Calculated properties

Task: estimate the DFT (PBEsol) result for Mg3Rh3In (R-3m).
Answer: DOS within ~0.2 eV of EF 0.282 states/eV per atom, VRH shear modulus G 62.21 GPa, Young's modulus (Voigt–Reuss–Hill average) 157.9 GPa, C11 210.8 GPa, C12 79.43 GPa and C13 68.26 GPa

Q: What does r2SCAN meta-GGA give for BaSrCd₂F₈ (No. 8)?
A: The crystal density is 5.055 g/cm3, the average nearest-neighbour interatomic distance is 2.255 angstrom, the unit-cell edge length a is 16.03 angstrom, the lattice constant b is 4.328 angstrom, the c is 5.698 angstrom and the conventional-cell β is 90.78 deg.

Q: What does r2SCAN meta-GGA give for Mo₂SiGe (No. 38) (remark: doubtful)?
A: The mean magnitude of the group velocity on the Fermi surface is 3.488 10⁵ m/s.

Q: What does HSE06 hybrid DFT give for K₂CaH₃F (No. 71) (+0.5% equibiaxial strain in (001))?
A: The computed Eg is 4.42 eV.

Task: estimate the MS2 result for Ba₄SnP (No. 123).
Answer: heat of formation -0.76 eV per atom

Task: estimate the HSE06 hybrid DFT result for Au₄SbPBi₂ (No. 82).
Answer: heat of formation 0.13 eV per atom

Q: What does r2SCAN meta-GGA give for NbSi2C3 (P63mc)?
A: The DOS within ~0.4 eV of EF is 0.308 states/eV per atom.

Q: What does PET-MAD-S 1.6 (machine-learned potential) give for Ca₂GaGe (No. 38)?
A: The heat of formation is -0.68 eV per atom.

Q: What does HSE06+D3(BJ) give for SbAsTe₃ (No. 8)?
A: The computed Eg is 0.36 eV.

Q: What does HSE06+BSE give for CaSc₂ZrO₆ (No. 146) (sheared by +3.6% between the [112̄0] and [0001] axes)?
A: The lowest direct exciton binding energy is 0.886 eV, the E_opt (first bright exciton) is 5.292 eV and the refractive index at 589 nm including excitonic effects is 2.132.

Task: estimate the HSE06 hybrid DFT result for HfRh₄Zn₂Si (No. 123).
Answer: compression modulus 215 GPa

Task: estimate the DFT (PBEsol) result for NaMgBN₂ (No. 119).
Answer: compression modulus 71 GPa

Task: estimate the r²SCAN+rVV10 result for VCr₃ (No. 71).
Answer: volume 11.6 A^3/atom

Q: What does PBEsol+SOC give for HfNi₅ (No. 65) (constrained to the HfPd₅ lattice)?
A: The DOS within ~0.2 eV of EF is 1.478 states/eV per atom, the maximum local spin moment is 0.104 μB and the largest single-atom μ_orb (magnitude) is 0.012 μB.

Task: estimate the PBEsol+D3 result for CaZn₂O₃ (No. 71).
Answer: volume 11.2 A^3/atom

Task: estimate the r2SCAN meta-GGA result for TiSiO₄ (No. 88).
Answer: computed Eg 2.90 eV

Task: estimate the PET-OMAD-S (machine-learned potential) result for InAlSe₃ (No. 155).
Answer: volume 22.8 A^3/atom

Task: estimate the HISS result for Ti₂Ni (No. 139) (+2.4% equibiaxial strain in (001)).
Answer: DOS within ~0.2 eV of EF 0.493 states/eV per atom, mean magnitude of the group velocity on the Fermi surface 5.254 10⁵ m/s, strain energy Es 9.183 meV per atom and mean in-plane stress σ∥ (positive = tensile) 4.675 GPa

Task: estimate the r2SCAN meta-GGA result for D022-Mn₃Ga (No. 139) (under uniaxial strain of +2% in the [001] direction) (remark: without LO-TO splitting).
Answer: ω_max(Γ) 258 cm⁻¹

Q: What does DFT (PBEsol) give for MgCd₂Te₃ (No. 36) (under uniaxial strain of -2.25% in the [001] direction)?
A: The strain energy Es is 2.636 meV per atom and the uniaxial stress (tension positive) is -1.097 GPa.

Task: estimate the PET-OMat-S (machine-learned potential) result for MgY2Ir2 (Immm) (at 1.5 GPa).
Answer: min. optical phonon freq. at Γ (imag. as negative) 91.43 cm⁻¹

Q: What does HSE06 hybrid DFT give for NaBeP (P4/nmm)?
A: The volume is 15.6 A^3/atom.

Task: estimate the r2SCAN meta-GGA result for wurtzite AlN (No. 186).
Answer: min. optical phonon freq. at Γ (imag. as negative) 249.8 cm⁻¹, orientation-averaged phonon thermal conductivity at room temperature 336.1 W/m-K, lattice contribution to the thermal conductivity normal to the c axis at room temperature 349.1 W/m-K, κL,c(300 K) 310.2 W/m-K and isotropic average of the lattice thermal conductivity tensor at room temperature in the absence of isotopic disorder 336.5 W/m-K
In the lab, AlN (P63mc) shows a thermal conductivity of 180 W/(m K) (ceramic, sintered), a thermal conductivity of 2.85 W/(cm K), or 285 W/(m K) (wurtzite, 300 K, highest measured value) and a thermal conductivity of 180 W/(m K) (substrate ceramic).

Task: estimate the PET-OMat-S (machine-learned potential) result for Sn₄AsSbBr₂ (No. 10) (remark: without LO-TO splitting).
Answer: ω_max(Γ) 137 cm⁻¹

Task: estimate the SCAN result for Sr2IrH5 (I4mm) (remark: doubtful: it includes the strain energy of another functional's geometry).
Answer: heat of formation -0.72 eV per atom

Task: estimate the PET-OMat-S (machine-learned potential) result for VRhGe (No. 216).
Answer: min. optical phonon freq. at Γ (imag. as negative) 219.5 cm⁻¹, orientation-averaged phonon thermal conductivity at room temperature 25.03 W/m-K and isotropic average of the lattice thermal conductivity tensor at room temperature in the absence of isotopic disorder 26.02 W/m-K

Task: estimate the DFT (PBEsol) result for SrIr₂O₆ (No. 162).
Answer: compression modulus 97 GPa

Q: What does MACE-MPA-0 (machine-learned potential) give for HfZr2TiO8 (Pm)?
A: The volume is 20.5 A^3/atom.

Q: What does rVV10 give for Bi₃AsSe₃Te₃ (No. 160) (constrained to the Bi₃SbSe₃Te₃ lattice) (remark: without LO-TO splitting)?
A: The ω_max(Γ) is 168 cm⁻¹.

Q: What does DFT (PBEsol) give for InAl₅AsSb₅ (No. 156) (+3% equibiaxial strain in (112̄0))?
A: The strain energy Es is 17.22 meV per atom and the mean in-plane stress σ∥ (positive = tensile) is 3.085 GPa.

Task: estimate the SCAN result for Hf2TiS3Se3 (P3m1).
Answer: hole effective mass (harmonic mean over directions) 0.223 m0

Q: What does HSE06 hybrid DFT give for Cs₄Zn₄As₃P (No. 44)?
A: The computed Eg is 1.08 eV.